Computed values

| Crystal | Symmetry | Theory | Superconducting transition temperature from anisotropic Eliashberg theory in r2SCAN, including any correction for spin-orbit coupling [K] |
|---|---|---|---|
| ZrZnAl2 | P4/mmm | anisotropic Eliashberg theory in r2SCAN | 0.0 |